Q: What does PBEsol give for a neutral N vacancy (next to 3 Ti and 3 Zr) in HfZrTiN3 in P3m1 (24-atom cell, from the pure elements)?
A: The defect formation enthalpy ΔH_f is 3.2 eV.

Q: What does PET-MAD-S 1.6 (machine-learned potential) give for a neutral Hf monovacancy (VHf) in HfZr2TiN4 in R3m (32-atom supercell, referenced to the pure elements)?
A: The defect formation enthalpy ΔH_f is 2.7 eV.

Q: What does PBEsol give for a neutral Li interstitial (Li_i) in Ga2AlN3 in P6_3mc (48-atom supercell, referenced to the pure elements)?
A: The defect formation enthalpy ΔH_f is 2.5 eV.

Q: What does MACE-MPA-0 (machine-learned potential) give for a neutral O monovacancy (VO) (6-fold site) in A-lanthanum oxide (30-atom supercell, La-rich conditions)?
A: The defect formation enthalpy ΔH_f is 0.1 eV.

Task: estimate the r2SCAN result for a neutral Bi-on-Hf antisite in HfPdBi in I4mm (27-atom cell, from the pure elements).
Answer: defect formation enthalpy ΔH_f 1.1 eV

Task: estimate the r2SCAN result for neutral interstitial As (As_i) in Ga5Al2As7 in Cm (42-atom supercell, referenced to the pure elements) (remark: doubtful: it includes the strain energy of another functional's geometry).
Answer: defect formation enthalpy ΔH_f 3.6 eV

Q: What does SevenNet-0 (machine-learned potential) give for a neutral Se monovacancy (VSe) (site 1 of 4) in NbW3S4Se4 in Pm (24-atom supercell, referenced to the pure elements) (remark: doubtful: it includes the strain energy of another functional's geometry)?
A: The defect formation enthalpy ΔH_f is 2.8 eV.

Q: What does PBE give for a neutral Se monovacancy (VSe) in MoSSe in P-6m2 (24-atom supercell, referenced to the pure elements) (remark: doubtful: it includes the strain energy of another functional's geometry)?
A: The defect formation enthalpy ΔH_f is 2.2 eV.

Task: estimate the r²SCAN+SOC result for the neutral vacancy (VNb) in niobium (32-atom supercell, referenced to the pure elements) (remark: doubtful: it includes the strain energy of another functional's geometry).
Answer: defect formation enthalpy ΔH_f 2.6 eV
Experiment gives Nb (bcc, Im-3m) a vacancy formation energy of 2.65 eV.

Task: estimate the TPSS result for neutral antisite Al on the Pt sublattice (AlPt) in RuCo2PtAl4 in Cmmm (in-plane biaxial strain of -1.5%, (001)-oriented ({100} in the tetragonal setting), supercell size 32 atoms, elemental reference states) (remark: doubtful: it includes the strain energy of another functional's geometry).
Answer: defect formation enthalpy ΔH_f 2.0 eV

Q: What does PBEsol give for a neutral Mg-on-Ni antisite (site 2 of 2) in MgNi4O5 in R-3m (40-atom cell, from the pure elements) (remark: doubtful)?
A: The defect formation enthalpy ΔH_f is -4.4 eV.

Q: What does r²SCAN+D3(BJ)-ATM give for a neutral Y monovacancy (VY) in YAgMg in P31m (27-atom supercell, referenced to the pure elements) (remark: doubtful: it includes the strain energy of another functional's geometry)?
A: The defect formation enthalpy ΔH_f is 0.8 eV.

Q: What does LDA give for a neutral Si monovacancy (VSi) (site 6 of 8) in Ge3Si4 in Cm (42-atom supercell, Si-rich conditions)?
A: The defect formation enthalpy ΔH_f is 3.0 eV.

Q: What does PBE give for a neutral O interstitial in HgIn in R-3m (32-atom cell, Hg-rich) (remark: doubtful)?
A: The defect formation enthalpy ΔH_f is -1.7 eV.

Q: What does LDA give for neutral antisite Ga on the Al sublattice (GaAl) (site 1 of 5) in GaAl5P6 in Cm (36-atom supercell, referenced to the pure elements) (remark: doubtful: it includes the strain energy of another functional's geometry)?
A: The defect formation enthalpy ΔH_f is 0.5 eV.

Task: estimate the rSCAN result for a neutral Pt monovacancy (VPt) in L10 PtFe (32-atom supercell, Pt-rich conditions) (remark: not the ground state; doubtful: it includes the strain energy of another functional's geometry).
Answer: defect formation enthalpy ΔH_f 2.2 eV

Task: estimate the r²SCAN+D3(BJ) result for a neutral N vacancy in LiH2N in C2 (32-atom cell, from the pure elements) (remark: doubtful: it includes the strain energy of another functional's geometry).
Answer: defect formation enthalpy ΔH_f 3.5 eV

Task: estimate the PBEsol result for a neutral C interstitial in C5Si in P3m1 (under +0.75% of biaxial strain in the (0001) plane ({111} on the underlying cubic axes), 54-atom cell, Si-rich).
Answer: defect formation enthalpy ΔH_f 4.6 eV

Q: What does PBE give for a neutral Tl monovacancy (VTl) (site 2 of 2) in Cs2Tl2Cl3F3 in R3m (30-atom supercell, referenced to the pure elements)?
A: The defect formation enthalpy ΔH_f is 3.1 eV.

Q: What does LDA give for neutral interstitial S (S_i) in 2H-molybdenum disulfide (24-atom supercell, S-rich conditions) (remark: doubtful: it includes the strain energy of another functional's geometry)?
A: The defect formation enthalpy ΔH_f is 2.3 eV.

Q: What does PBE give for a neutral Pb monovacancy (VPb) in a sheet of lead(II) oxide (36-atom supercell, O-rich conditions)?
A: The defect formation enthalpy ΔH_f is 2.0 eV.

Task: estimate the PBE result for neutral antisite Be on the Si sublattice (BeSi) in Be4NiSi in F-43m (24-atom supercell, referenced to the pure elements).
Answer: defect formation enthalpy ΔH_f -1.0 eV

Task: estimate the PBEsol result for a neutral Si monovacancy (VSi) (site 1 of 2) in NbSi2C3 in P3m1 (24-atom supercell, referenced to the pure elements).
Answer: defect formation enthalpy ΔH_f 5.9 eV

Q: What does PBEsol give for a neutral Ge vacancy (site 1 of 2) in Ge3SiO8 in C2/m (48-atom cell, from the pure elements)?
A: The defect formation enthalpy ΔH_f is 11.5 eV.

Q: What does r2SCAN give for a neutral O interstitial (O_i) in AuCu3-type ScIn3 (32-atom supercell, In-rich conditions) (remark: doubtful: it includes the strain energy of another functional's geometry)?
A: The defect formation enthalpy ΔH_f is -2.1 eV.

Q: What does MACE-MPA-0 (machine-learned potential) give for a neutral Ta vacancy in theta-TaN in P-6m2 (36-atom cell, Ta-rich)?
A: The defect formation enthalpy ΔH_f is 2.0 eV.

Task: estimate the rSCAN result for a neutral P interstitial in GaAlP2 in P3m1 (36-atom cell, from the pure elements) (remark: doubtful: it includes the strain energy of another functional's geometry).
Answer: defect formation enthalpy ΔH_f 3.4 eV

Q: What does SevenNet-l3i5 (machine-learned potential) give for a neutral W vacancy in WVN2 in P63/mmc (32-atom cell, from the pure elements)?
A: The defect formation enthalpy ΔH_f is 1.4 eV.

Q: What does MACE-MPA-0+D3(BJ) (machine-learned potential) give for neutral interstitial O (O_i) in SnGeSi2O8 in Cmm2 (24-atom supercell, referenced to the pure elements)?
A: The defect formation enthalpy ΔH_f is 3.0 eV.

Q: What does SevenNet-0 (machine-learned potential) give for a neutral O vacancy (site 2 of 4) in HfZr2TiO8 in Cmm2 (24-atom cell, from the pure elements)?
A: The defect formation enthalpy ΔH_f is 5.5 eV.

Q: What does SevenNet-0 (machine-learned potential) give for neutral interstitial S (S_i) in β-mercury sulfide (32-atom supercell, Hg-rich conditions)?
A: The defect formation enthalpy ΔH_f is 1.2 eV.

Task: estimate the PBE result for a neutral H interstitial (H_i) in TiMn2B6 in R-3m (36-atom supercell, referenced to the pure elements).
Answer: defect formation enthalpy ΔH_f 1.9 eV